DFT results

| Compound | Case | Theory | Binding energy per unit area between the two layers [J/m²] |
|---|---|---|---|
| InTe (indium(II) telluride) | 2D sheet, two layers, turned 180°, Te over Te | PBEsol+D3 | 0.170 |